According to SevenNet-l3i5 (machine-learned potential), Na2SrMnP2O8 in P-3m1 has a shear modulus (Hill average) of 22.31 GPa, a Young's modulus (Hill average) of 60.99 GPa, an elastic constant C11 of 128.4 GPa, an elastic constant C12 of 70.71 GPa, an elastic constant C13 of 47.39 GPa and an elastic constant C33 of 108.1 GPa.
According to HSE06, YSc2Ga3N6 in Cm has a computed smallest direct gap of 2.260 eV.
According to GW (G₀W₀@HSE06), In2Ga3AlAs6 in C222 (+3% biaxial strain in the (001) plane, other dimensions held) has a computed band gap of 0.8 eV.
At the EAM (force field) level, Pd7Cu2 in C2/m shows a volume of 14 Å³ per atom.
At the RPA@r2SCAN level, indium selenide chloride (InSeCl) in Pmmn shows a formation energy of -0.9 eV per atom.
At the HSE06 level, ordered BeCd0.5Hg0.5Se2 in I-42m shows a computed band gap of 2.0 eV.
According to optB86b-vdW, C2H8N4O3 in P21/c (remark: doubtful) has a hole mass (harmonic mean over directions) of 4.794 m_e.
According to Stillinger-Weber (force field), Hg5Se4Te in P3m1 (remark: without LO-TO splitting) has a highest zone-center phonon of 214 cm⁻¹.
At the LDA level, C4H5BrClN3 in P-1 (under an applied pressure of 1.5 GPa) (remark: doubtful) shows a hole mass (harmonic mean over directions) of 1.363 m_e.
According to EAM (force field), Fe2Pd3Ni3 in Pmmm has a shear modulus (Hill average) of 48.45 GPa, a Young's modulus (Hill average) of 131.5 GPa, a Poisson's ratio (Hill average) of 0.357, a longitudinal speed of sound in a polycrystal of 4.694 km/s, a transverse speed of sound in a polycrystal of 2.216 km/s and an elastic Debye temperature of 317.6 K.
According to r2SCAN+rVV10, Al2B3N3P2 in R3m has a volume of 10 Å³ per atom.
At the PBEsol level, ordered AlZrTe0.5Se0.5 in P4mm (biaxially strained by +2% in the (110) plane) shows a volume of 22 Å³ per atom.